Simulation summary

## NbTaLi2O6 [#146], -1.5% biaxial strain in the (0001) plane
DFT (PBEsol) results
volume: 10.8 Å³ per atom

## Tl3AsS3 [R3m], +2.25% shear strain between [0001] and [11-20]
PET-OMAD-S (machine-learned potential) results
energy relative to the unstrained cell: 0.296 meV/atom
shear stress: 0.167 GPa

## SnBaGe3O9 [#188]
HSE06@PBE results
calculated band gap: 4.80 eV

## SnSiC2 [P3m1], -2.25% biaxial strain in the (0001) plane, other dimensions held
GW (G0W0@PBE) results
calculated band gap: 2.17 eV